Q: What does r2SCAN+rVV10 give for the reaction Si-N + H2 → Si-H + H-N of one molecule with one Si-N bond in a-SiCN:H with 39 at.% H (modeled as Si36N22C28H54) (at one 1.77 Å bond picked as typical, with the attacked Si bonded to 1 N and 3 C, and the leaving N to 3 Si at angles of 113° and 119° to the bond, before the molecule comes) (remark: the glass is a bond-switching model)?
A: The net charge on the attacked Si by Bader partitioning is 2.87 e and the leaving N Bader charge is -2.33 e.

Q: What does r2SCAN+rVV10 give for the reaction Si-CH3 + H2S → Si-SH + CH4 of one molecule with one Si-CH3 bond in low-k organosilicate glass (SiCOH) with a 2:3 CH3:Si ratio (Si27C18O45H54 supercell) (at one 1.84 Å bond picked for a low transition state, with the attacked Si bonded to 3 O and 1 C, and the leaving C to 3 H and 1 Si at angles of 109°, 112° and 112° to the bond, before the molecule comes) (remark: the glass is a bond-switching model)?
A: The net charge on the attacked Si by Bader partitioning is 3.16 e and the leaving C Bader charge is -0.72 e.